Formula	Space group	System	Theory	Remark	Result
W(001)/orthorhombic Hf$_{0.5}$Zr$_{0.5}$O$_{2}$/W(001) stack with 6.0 extra O atoms per nm²	-	W atom (bonded to 1 O at 2.16 Å and 10 W at 2.73 to 3.28 Å; bonded to the added O; 3.1 Å into the electrode from the electrode's outer plane that the polarization points towards) at interstitial O (3.0 Å into the electrode from the electrode's outer plane that the polarization points towards) in a stack	PBEsol ΔSCF on r2SCAN geometries	atoms' shifts narrowly missed their lab check; one small model of the interface; the stack has a lower, rebuilt form	W 4f CLS vs. the same atom with the defect absent 0.30 eV; initial-state component of the W 4f CLS vs. the same atom in the defect-free cell 0.39 eV; W 4f chemical shift due to final-state effects, relative to the same atom in the defect-free system -0.09 eV
amorphous Si$_{3}$N$_{4}$ with surface densities of 4.3 NH$_{2}$ and 4.3 NH per nm²	-	reaction [C5H7O2]* + WF6 → F* + [C5H7O2]WF5 at a full inhibitor layer of acetylacetone (enol) (bound by Hacac + NH2* → C5H7O2* + NH3; 3.4 per nm²), 1.16 nm² supercell	optB88-vdW//r2SCAN+rVV10	not checked against measurements; its edge-sharing tetrahedra may be unusually reactive; one patch of a glass that a learned potential made; the slab has a lower form	energy change of reaction from isolated reactants to adsorbed products -0.70 eV; reaction energy including product desorption, relative to the separated reactants 0.02 eV
P + Ar system (two neutral atoms in free space)	-	lowest state found, referenced to the free atoms	scalar-relativistic CCSD(T)	not checked against measurements	potential energy of interaction with the atoms 1 Å apart 82.99 eV; potential energy of interaction with the atoms 1.1 Å apart 54.42 eV; potential energy of interaction with the atoms 1.2 Å apart 35.58 eV; potential energy of interaction with the atoms 1.3 Å apart 23.47 eV; potential energy of interaction with the atoms 1.4 Å apart 15.73 eV; potential energy of interaction with the atoms 1.5 Å apart 10.77 eV
ordered Si$_{0.5}$Ge$_{0.5}$	F-43m	PKA on the Ge sublattice, struck atom coordinated to 4 Si, 144 atoms per cell, 0 K, momentum transfer along [-0.08 -1 -0.75], 33° off the direction to a bonded atom, Ge lying 3.9 Å downrange at a lateral offset of 0.6 Å	r2SCAN molecular dynamics	not checked against measurements	stored defect energy after relaxation (17.2 eV PKA) 3.00 eV
F_Cu defect 3.6 Å below the Cu(100) surface	-	-	RPBE on rescaled rev-vdW-DF2 geometries	the same calculation in rev-vdW-DF2 missed its lab check on pure metals	F_Cu defect formation energy with chemical potentials fixed by gas-phase HF minus ½ H$_{2}$ for F and the elemental solid for Cu 2.16 eV; ΔE$_{seg}$ (this site minus the equivalent site at 5.4 Å depth) 0.06 eV
gaseous Ni(EtCp)(OH)	-	name: (ethylcyclopentadienyl)(hydroxo)nickel	binary-encounter-Bethe (BEB) theory on Hartree-Fock orbitals with an ωB97M-V threshold	not checked against measurements; its ionization threshold is unsure; Hartree-Fock's electronic state may differ from DFT's	total electron ionization cross section at 70 eV 19.0 Å²; total electron ionization cross section at 100 eV 19.0 Å²; total electron ionization cross section at 200 eV 15.9 Å²; total electron ionization cross section at 500 eV 9.81 Å²; total electron ionization cross section at 1000 eV 6.10 Å²
bilayer PtS$_{2}$ (antiparallel, AbC AcB stacking)	-	biaxial strain ε = +2%, site order: bottom to top, uppercase = anion	HSE06 on r2SCAN+rVV10 geometries	not checked against measurements	avg. ESP at upper-layer atoms minus avg. ESP at lower-layer atoms 92.2 mV
non-crystalline HfSiO$_{4}$	-	one Ar atom	r2SCAN+rVV10	not checked against measurements; a learned potential made the glass	dissolution energy at the most favourable site (referenced to the free gas, negative for binding, 5-cell median) -0.25 eV; ΔE$_{sol}$ with ZPE (most stable site, relative to the free gas, < 0 if bound, median of 5 cells) -0.24 eV
Rh(111) with 6.0×10¹⁴ Cl/cm² on its terrace	-	etch step *RhCl + *Cl → RhCl2(g) (the Rh is an adatom, and takes Cl from the terrace), 0.99 nm² surface cell	r2SCAN+rVV10	not checked against measurements; another form of the site takes a further ligand with no barrier; other bonds change too; r2SCAN+rVV10's magnetism here may be an artefact; the open-shell product is less sure	reaction energy with the separated products as the final state 3.08 eV
a free-standing (111) film of 5 cation layers cut from polar orthorhombic (Pca21) ZrO2	-	polar axis c, with 5 H2O taken up on each face per 46 Å² cell	one-shot HSE06 on r2SCAN+rVV10 orbitals and geometries	not checked against measurements; some molecules are loosely bound and turn easily; sensitive to the arrangement of H; the k-mesh can miss a band edge	electron affinity (EA) based on the bulk conduction band edge, on the face with positive polarisation charge 0.57 eV; bulk-referenced electron affinity (negative polarization face) 2.63 eV
amorphous HfO$_{2}$ surface bearing 6.7 OH groups per nm²	-	(cyclopentadienyl)tris(dimethylamido)hafnium adsorbed on a full inhibitor layer of ethanol (bound by EtOH + OH* → C2H5O* + H2O; 5.9 per nm²), 1.19 nm² supercell	transition-state theory on ωB97M-V//r2SCAN+rVV10	not checked against measurements; one patch of a glass that a learned potential made; with estimated vibrations	activation energy of non-dissociative desorption at 250 °C (Arrhenius) 0.78 eV; log10 of the rate constant for non-dissociative desorption in s⁻¹ at 150 °C 9.8; log10 of the rate constant for non-dissociative desorption in s⁻¹ at 250 °C 11.6; log10 of the rate constant for non-dissociative desorption in s⁻¹ at 350 °C 12.8
C49 HfSi$_{2}$	-	-	RPBE//rev-vdW-DF2	-	harmonic formation enthalpy at 298 K -0.530 eV/atom
gas-phase reaction TiCp2Me2 → TiCp2Me + Me	-	-	CCSD(T)//PBE0-D3(BJ)	-	ΔH$_{diss}$(298 K) of the bond 190.2 kJ/mol
4H-SiC(0001), with one H on each top Si atom, after replacing 12.2 H per nm² by F	-	removal of one surface atom as CF4(g), 0.98 nm² cell	rev-vdW-DF2//r2SCAN+rVV10	not checked against measurements; a rebuilt layer, which a real surface needn't reach; an upper bound; on the hexagonally stacked one of this polytype's two terraces	energy of removal at the most favourable site found, using surface ligands where any are needed 14.20 eV
Br atom loss from gaseous TaOBr to form TaO	-	-	CCSD(T)//ωB97X-D3(BJ)	not checked against measurements; a ground state's spin is unsure	bond dissociation energy (BDE) at 0 K 3.52 eV
AlN	P6$_{3}$mc	ordered substitutional alloy with Ge occupying 1/8 of the Al sites, wurtzite-type, uncharged Al$_{7}$GeN$_{8}$ cell in space group P3m1, [0001] tensile loading with all other stresses relaxed to zero	r²SCAN	run without spin, though a magnetic state lies lower at the highest stress	lateral strain normal to both the tensile axis and [2-1-10] at 13.8% elongation -1.8 %; lateral strain normal to both the tensile axis and [2-1-10] at 14.4% elongation -1.8 %; lateral strain normal to both the tensile axis and [2-1-10] at 14.7% elongation -1.4 %